DFT results

Within r2SCAN, the Zr dopant in an asymmetrical Σ9 [1-10] (111)/(-1-15) tilt grain boundary of FCC Cu (replacing the most tightly squeezed copper atom, one solute atom for every 1.00 nm²) (remark: this method missed its lab check) is found to have a segregation energy relative to a substitutional site in bulk Cu (negative = favorable segregation) of 0.49 eV.